Simulation summary

## amorphous Si3N4 with 4.3 NH2 and 4.3 NH per nm², tetrakis(tert-butoxo)hafnium adsorbed on a full inhibitor layer of acetylacetone (enol) (bound by Hacac + NH2* → C5H7O2* + NH3; 3.4 per nm²), less one molecule per cell,, 1.16 nm² cell, gas at 10 Pa
transition-state theory on r2SCAN+rVV10 results
remark: not checked against measurements; crowded by its periodic images; one patch of a glass that a learned potential made; the slab has a lower form; with estimated vibrations
log10 θ$_{eq}$ of the intact molecule at 250 °C, neglecting reactions: -6.1

## amorphous HfO$_2$ film surface with an areal OH density of 6.7/nm², HfCl4 adsorbed on a full inhibitor layer of acetic acid (bound by AcOH + OH* → C2H3O2* + H2O; 6.7 per nm²), less one molecule per cell,, at a gas pressure of 10 Pa, in a 1.19 nm² simulation cell
transition-state theory on ωB97M-V//r2SCAN+rVV10 results
remark: not checked against measurements; one patch of a glass that a learned potential made; with estimated vibrations
log10 θ$_{eq}$ of the intact molecule at 250 °C, neglecting reactions: 0.0

## clean TiN (100) facet, tricarbonyl(trimethylenemethane)ruthenium adsorbed on a full inhibitor layer of methanethiol (bound by MeSH → CH3S* + ½ H2; 6.2 per nm²), less one molecule per cell,, at a gas pressure of 10 Pa, in a 1.78 nm² simulation cell
transition-state theory on optB88-vdW//r2SCAN+rVV10 results
remark: not checked against measurements; with estimated vibrations
log10 θ$_{eq}$ of the intact molecule at 250 °C, neglecting reactions: -10.4

## amorphous Al$_2$O$_3$ film surface with an areal OH density of 7.2/nm², tricarbonyl(cycloheptatriene)molybdenum adsorbed on a full inhibitor layer of acetylacetone (enol) (bound by Hacac + OH* → C5H7O2* + H2O; 3.6 per nm²), at a gas pressure of 10 Pa, in a 1.11 nm² simulation cell
transition-state theory on HSE06-D3(BJ)//r2SCAN+rVV10 results
remark: not checked against measurements; one patch of a glass that a learned potential made; the slab has a lower form; with estimated vibrations
log10 θ$_{eq}$ of the intact molecule at 250 °C, neglecting reactions: -8.0

## bare Ru(0001), tricarbonyl(1,3-cyclohexadiene)ruthenium adsorbed on a full inhibitor layer of bis(dimethylamino)dimethylsilane (bound by SiMe2(NMe2)2 → SiC6H17N2* + ½ H2; 1.9 per nm²), 1.57 nm² cell, gas at 10 Pa
transition-state theory on optB88-vdW//r2SCAN+rVV10 results
remark: not checked against measurements; it binds more strongly between the inhibitors; with estimated vibrations
log10 θ$_{eq}$ of the intact molecule at 250 °C, neglecting reactions: -8.1

## amorphous MoO$_3$ with an OH density of 4.1 nm⁻², as a model of native Mo oxide, MoO2Cl2 adsorbed on a full inhibitor layer of (dimethylamino)trimethylsilane (bound by SiMe3(NMe2) + H* → SiC3H9* + C2H7N; 2.7 per nm²), less one molecule per cell,, at a gas pressure of 10 Pa, in a 1.46 nm² simulation cell
transition-state theory on HSE06-D3(BJ)//r2SCAN+rVV10 results
remark: not checked against measurements; one patch of a glass that a learned potential made; with estimated vibrations
log10 θ$_{eq}$ of the intact molecule at 400 °C, neglecting reactions: -6.7

## clean (001) surface of C54-type TiSi$_2$, MoCl5 adsorbed on a full inhibitor layer of butylphosphonic acid (bound by BuPO3H2 → PC4H10O3* + H*; 3.8 per nm²), less one molecule per cell,, at a gas pressure of 10 Pa, in a 1.57 nm² simulation cell
transition-state theory on optB88-vdW//r2SCAN+rVV10 results
remark: not checked against measurements; the adsorbed precursor is ionized, so this holds only at about one per cell; the slab has a lower form; with estimated vibrations
log10 θ$_{eq}$ of the intact molecule at 400 °C, neglecting reactions: 0.0

## bare Co(0001), tricarbonyl(trimethylenemethane)ruthenium adsorbed on a full inhibitor layer of acetic acid (bound by AcOH → C2H3O2* + ½ H2; 6.8 per nm²), less one molecule per cell,, 1.47 nm² cell, gas at 10 Pa
transition-state theory on optB88-vdW//r2SCAN+rVV10 results
remark: not checked against measurements; with estimated vibrations
log10 θ$_{eq}$ of the intact molecule at 250 °C, neglecting reactions: -6.2

## bare Mo(110) surface, dichlorobis(cyclopentadienyl)hafnium adsorbed, at a gas pressure of 10 Pa, in a 1.12 nm² simulation cell
transition-state theory on optB88-vdW//r2SCAN+rVV10 results
remark: not checked against measurements
log10 θ$_{eq}$ of the intact molecule at 250 °C, neglecting reactions: 0.0

## methylated amorphous SiO$_2$ with 2.8 Si-CH$_3$/nm² and 1.4 OH/nm² (model of SiOCH), (tert-butylimido)tris(dimethylamido)tantalum adsorbed on a full inhibitor layer of (dimethylamino)trimethylsilane (bound by SiMe3(NMe2) + H* → SiC3H9* + C2H7N; 0.7 per nm²), at a gas pressure of 10 Pa, in a 1.45 nm² simulation cell
transition-state theory on rev-vdW-DF2//r2SCAN+rVV10 results
remark: not checked against measurements; one patch of a glass that a learned potential made; the slab may have a lower form; with estimated vibrations
log10 θ$_{eq}$ of the intact molecule at 250 °C, neglecting reactions: -8.5

## model native oxide of Cu: Cu$_2$O(100), bridging OH coverage 5.6 per nm², tricarbonyl(trimethylenemethane)ruthenium adsorbed on a full inhibitor layer of ethanol (bound by EtOH + OH* → C2H5O* + H2O; 5.6 per nm²), at a gas pressure of 10 Pa, in a 1.43 nm² simulation cell
transition-state theory on HSE06-D3(BJ)//r2SCAN+rVV10 results
remark: not checked against measurements; with estimated vibrations
log10 θ$_{eq}$ of the intact molecule at 250 °C, neglecting reactions: -10.3

## bare Cu(111) surface, (cyclopentadienyl)tris(dimethylamido)hafnium adsorbed on a full inhibitor layer of 3-hexyne (bound by hexyne → C6H9* + ½ H2; 2.7 per nm²), less one molecule per cell,, at a gas pressure of 10 Pa, in a 1.48 nm² simulation cell
transition-state theory on optB88-vdW//r2SCAN+rVV10 results
remark: not checked against measurements; with estimated vibrations
log10 θ$_{eq}$ of the intact molecule at 250 °C, neglecting reactions: -4.7

## amorphous Ta$_2$O$_5$ film surface with an areal OH density of 4.7/nm², tetrakis(dimethylamido)hafnium adsorbed on a full inhibitor layer of butylphosphonic acid (bound by BuPO3H2 + OH* → PC4H10O3* + H2O; 4.7 per nm²), at a gas pressure of 10 Pa, in a 1.27 nm² simulation cell
transition-state theory on optB88-vdW//r2SCAN+rVV10 results
remark: not checked against measurements; one patch of a glass that a learned potential made; the slab has a lower form; with estimated vibrations
log10 θ$_{eq}$ of the intact molecule at 250 °C, neglecting reactions: -6.6

## hydrogen-terminated silicon (110) surface with one H atom on each topmost Si, SnCl4 adsorbed, at a gas pressure of 10 Pa, in a 1.25 nm² simulation cell
transition-state theory on ωB97M-V//r2SCAN+rVV10 results
remark: not checked against measurements
log10 θ$_{eq}$ of the intact molecule at 250 °C, neglecting reactions: -8.8

## bare W(110) surface, ZrCl4 adsorbed on a full inhibitor layer of (dimethylamino)trimethylsilane (bound by SiMe3(NMe2) → SiC5H14N* + ½ H2; 2.0 per nm²), at a gas pressure of 10 Pa, in a 1.48 nm² simulation cell
transition-state theory on rev-vdW-DF2//r2SCAN+rVV10 results
remark: not checked against measurements; the inhibitors move aside, over an unknown barrier; with estimated vibrations
log10 θ$_{eq}$ of the intact molecule at 250 °C, neglecting reactions: -0.5

## GaN(0001) surface terminated by OH on three quarters of the top Ga and by H$_2$O on the remaining quarter, butanethiol adsorbed, at a gas pressure of 10 Pa, in a 1.05 nm² simulation cell
transition-state theory on rev-vdW-DF2//r2SCAN+rVV10 results
remark: not checked against measurements; the polar slab has an unscreened field; the slab has a lower form
log10 θ$_{eq}$ of the intact molecule at 250 °C, neglecting reactions: -8.4